First-principles data

## Mo deposition on an Mo(110) substrate by thermal ALD with sequential exposures to MoOCl4 and then B2H6, doses: 10 Pa for 2 s then 100 Pa for 10 s, with 5 s purges
a mean-field microkinetic model on optB88-vdW//rev-vdW-DF2 (worse than guessing on published processes) results
remark: this model missed its lab check; saturation is unsure, as dense layers rebuild the surface; no growth of Mo, with solid B6O favoured; that may be false, as this functional puts deposition too far uphill
net Mo growth per cycle (200 °C): 0.00 atoms/nm²
net Mo growth per cycle (300 °C): 0.00 atoms/nm²